Task: estimate the SCAN result for RaMnTeO$_{6}$ (P312) (at 4 GPa).
Answer: hole mass (harmonic mean over directions) 2.425 m_e and largest spin moment on one atom 2.702 μB

Q: What does rev-vdW-DF2 give for ordered BiSe$_{1.75}$S$_{0.25}$ (Cm) (-2.4% uniaxial deformation along [010], cell otherwise fixed)?
A: The hole mass (harmonic mean over directions) is 0.234 m_e, the energy relative to the unstrained cell is 3.607 meV/atom and the uniaxial stress, positive in tension is -1.748 GPa.

Q: What does SCAN+rVV10 give for In$_{3}$AuO$_{6}$ (P$\bar{1}$) (at 2 GPa)?
A: The hole mass (harmonic mean over directions) is 1.184 m_e.

Task: estimate the GGA-PBEsol result for ScCsSe$_{2}$O$_{8}$ (P$\bar{3}$m1) (at the lattice parameters of ScTlSe$_{2}$O$_{8}$) (remark: doubtful: two programs disagree under PBEsol).
Answer: hole mass (harmonic mean over directions) 2.747 m_e

Task: estimate the LDA result for InScCl$_{6}$ (C2) (remark: doubtful).
Answer: hole mass (harmonic mean over directions) 1.660 m_e

Q: What does TASK give for NaAlS$_{2}$ (R3m)?
A: The hole mass (harmonic mean over directions) is 0.976 m_e.

Task: estimate the MGGAC result for Ag$_{2}$HfWO$_{6}$ (R3) (remark: doubtful).
Answer: hole mass (harmonic mean over directions) 2.249 m_e

Task: estimate the GFN1-xTB (tight binding) result for WMo$_{2}$Se$_{6}$ (P$\bar{6}$m2) ((0001)-plane biaxial strain: +1.5%) (remark: doubtful: it relaxed to a cell whose proportions differ from the given one's by over 8%).
Answer: hole mass (harmonic mean over directions) 0.682 m_e, energy relative to the unstrained cell 4.528 meV/atom and mean in-plane stress, positive in tension 2.346 GPa

Q: What does SCAN give for GaBN$_{2}$ (P$\bar{4}$m2) (-1% axial strain in the [110] direction) (remark: doubtful: the result may have an error that comes from the set-up or the analysis)?
A: The hole mass (harmonic mean over directions) is 0.578 m_e.

Task: estimate the HSE result for Mg$_{6}$GeO$_{8}$ (Fm$\bar{3}$m) ((001) plane strained biaxially by +1.6%, remaining dimensions unchanged) (remark: doubtful: two programs disagree under PBEsol).
Answer: hole mass (harmonic mean over directions) 1.357 m_e

Q: What does MS1 give for Mg$_{6}$TiO$_{8}$ (Fm$\bar{3}$m) (+2% uniaxial deformation along [001], cell otherwise fixed)?
A: The hole mass (harmonic mean over directions) is 1.999 m_e.

Q: What does GFN1-xTB (tight binding) give for WMoSSe3 (Pm) (+1.6% uniaxial strain along [010]) (remark: doubtful: it relaxed to a cell whose proportions differ from the given one's by over 8%)?
A: The hole mass (harmonic mean over directions) is 1.036 m_e, the energy relative to the unstrained cell is 2.220 meV/atom and the uniaxial stress, positive in tension is 2.318 GPa.

Task: estimate the r²SCAN result for CdLa$_{2}$MnO$_{6}$ (R3) (ordered, space group R3, 57% unlike pairs) (remark: doubtful).
Answer: hole mass (harmonic mean over directions) 1.917 m_e

Q: What does r²SCAN give for Ga$_{5}$AlP$_{4}$Sb$_{2}$ (Pmm2)?
A: The hole mass (harmonic mean over directions) is 0.243 m_e.

Task: estimate the rVV10 result for C$_{6}$H$_{23}$N$_{3}$NiO$_{7}$S (P$\bar{1}$) (remark: doubtful).
Answer: hole mass (harmonic mean over directions) 8.666 m_e

Task: estimate the GGA-PBEsol result for calcite-type FeBO3 (R-3c) (+1% uniaxial strain along [0001]).
Answer: hole mass (harmonic mean over directions) 0.854 m_e, largest spin moment on one atom 3.812 μB, energy relative to the unstrained cell 0.506 meV/atom and uniaxial stress, positive in tension 1.851 GPa
Experimentally, unstrained FeBO3 (R-3c) has an ordered moment of 4.7 μB (for Fe, 77 K).

Q: What does GAM give for Ba$_{3}$SnTe$_{4}$ (Pmm2) (remark: doubtful)?
A: The hole mass (harmonic mean over directions) is 0.616 m_e.

Q: What does LDA+U give for ordered ZnHf$_{0.5}$Zr$_{0.5}$N$_{2}$ (P2/m) (remark: doubtful)?
A: The hole mass (harmonic mean over directions) is 0.639 m_e.

Q: What does SCAN give for CsBrF2 (R-3m) (remark: doubtful)?
A: The hole mass (harmonic mean over directions) is 3.551 m_e.

Q: What does r²SCAN give for Ba$_{2}$TlNbO$_{6}$ (R$\bar{3}$) (+1.6% uniaxial deformation along [0001], cell otherwise fixed) (remark: doubtful)?
A: The hole mass (harmonic mean over directions) is 0.747 m_e.

Task: estimate the r2SCAN+rVV10 result for BTe (Fmm2) (remark: doubtful).
Answer: hole mass (harmonic mean over directions) 0.273 m_e

Task: estimate the r²SCAN result for BaLi2O2 (I41/amd).
Answer: hole mass (harmonic mean over directions) 1.155 m_e

Q: What does r2SCAN+D3(BJ) give for C2H2BClF3N (P-1) (at 1 GPa) (remark: doubtful: two programs disagree under rVV10)?
A: The hole mass (harmonic mean over directions) is 4.370 m_e.

Task: estimate the BLYP result for NaBiSn$_{2}$O$_{6}$ (Cmm2) (remark: doubtful).
Answer: hole mass (harmonic mean over directions) 1.775 m_e

Q: What does r²SCAN give for Hg3Be2S5 (R3m) (-2% uniaxial strain along [0001])?
A: The hole mass (harmonic mean over directions) is 0.302 m_e, the energy relative to the unstrained cell is 3.189 meV/atom and the uniaxial stress, positive in tension is -2.359 GPa.

Q: What does r2SCAN+D3(BJ) give for C7H8N4S (P21) (at 2 GPa)?
A: The hole mass (harmonic mean over directions) is 2.201 m_e.

Q: What does GGA-PBEsol give for Cs$_{2}$NaIrCl$_{6}$ (Fm$\bar{3}$m)?
A: The hole mass (harmonic mean over directions) is 2.543 m_e.

Task: estimate the r²SCAN result for ordered Si$_{0.5}$Ge$_{1.5}$N$_{2}$O (P1) ((001) plane strained biaxially by +4.5%, remaining dimensions unchanged).
Answer: hole mass (harmonic mean over directions) 3.719 m_e and mean in-plane stress, positive in tension 11.96 GPa

Q: What does WC give for hexagonal ZnTe (P6$_{3}$mc)?
A: The hole mass (harmonic mean over directions) is 0.228 m_e.
Measurements on ZnTe (phase not stated) find a hole mass of 0.6 m_e (directional geometric average mass).

Task: estimate the rev-vdW-DF2 result for Al$_{2}$SeSCl$_{2}$ (Pm) (-2.4% axial strain in the [010] direction).
Answer: hole mass (harmonic mean over directions) 0.671 m_e and median energy of the optical transitions 7.134 eV

Q: What does MGGAC give for LiBiO$_{2}$ (P4/nmm)?
A: The hole mass (harmonic mean over directions) is 0.378 m_e and the median energy of the optical transitions is 5.084 eV.

Task: estimate the r2SCAN+D3(BJ) result for C$_{4}$H$_{5}$BrN$_{2}$O (P$\bar{1}$) ((001) plane strained biaxially by -3%, remaining dimensions unchanged).
Answer: hole mass (harmonic mean over directions) 2.817 m_e, energy relative to the unstrained cell 2.446 meV/atom and mean in-plane stress, positive in tension -1.405 GPa